Crystal	System	Functional	Remark	ε(+1/-1) − E_VBM, 4H-SiC [eV]
Si vacancy near the interface of SiO2 on 4H-SiC(11-20)	in 4H-SiC, d = 3.8 Å from interface 2, site CN = 4 (C)	r2SCAN	one site in one model; a metastable level in HSE06; the defect moves or rebonds away from this site; the same calculation in HSE06 missed its lab check	1.42